| formula | symmetry | case | theory | mean lattice thermal conductivity κL at 300 K (BTE, machine learning potential) [W m⁻¹ K⁻¹] | lattice thermal conductivity (LTC) along the highest-LTC direction, MLFF-based BTE, 300 K [W m⁻¹ K⁻¹] | LTC in the most thermally resistive direction at 300 K from the phonon Boltzmann equation with MLIP force constants [W m⁻¹ K⁻¹] | κph anisotropy ratio (max/min, 300 K, MLFF + BTE) | MLIP-BTE average κ_lat at 300 K with no isotope scattering [W m⁻¹ K⁻¹] | mode-averaged relative phonon linewidth ⟨Γ/ω⟩ (MLFF + BTE, 300 K) [%] | observed |
|---|---|---|---|---|---|---|---|---|---|---|
| MnF2 | I4/m | temperature: 300 | Boltzmann equation in PET-OMat, on a structure that the potential relaxed and DFT didn't | 3.67 | 7.15 | 1.92 | 3.72 | 3.67 | 3.35 | MnF2 (P42/mnm): thermal conductivity 7.7 W/(m K) (single crystal, along a, 300 K) |
| Tb2GeO5 | C2/c | temperature: 300 | Boltzmann equation in PET-OMat, on a structure that the potential relaxed and DFT didn't | 2.09 | 2.24 | 1.89 | 1.19 | 2.09 | 2.52 | - |